DFT results

| Compound | Case | Method | Result |
|---|---|---|---|
| CoSi₂(111) terminating in a Si-Co-Si sandwich layer, without adsorbates | reaction C4H9S* → C4H9* + S* at a full inhibitor layer of butanethiol (bound by BuSH → C4H9S* + H*; 3.6 per nm²), supercell area of 1.10 nm² | r²SCAN+rVV10 | S-C distance at the transition state (a bond that the reaction breaks) 2.55 Å; lower bound on the transition state's imaginary frequency 398 cm-1; zero-point correction to the activation barrier -0.08 eV |
| W(110) (clean surface) | reaction C4H9S* → C4H9* + S* at a full inhibitor layer of butanethiol (bound by BuSH → C4H9S* + ½ H2; 6.1 per nm²), supercell area of 1.48 nm² | r²SCAN+rVV10 | S-C distance at the transition state (a bond that the reaction breaks) 2.47 Å; lower bound on the transition state's imaginary frequency 143 cm-1; zero-point correction to the activation barrier -0.06 eV |
| molybdenum (110) surface with an ordered (2×1) oxygen adlayer in three-fold hollows at half-monolayer coverage | reaction C4H9S* → C4H9* + S* at a full inhibitor layer of butanethiol (bound by BuSH → C4H9S* + ½ H2; 5.0 per nm²), supercell area of 1.82 nm² | r²SCAN+rVV10 | S-C distance at the transition state (a bond that the reaction breaks) 2.51 Å; lower bound on the transition state's imaginary frequency 163 cm-1 |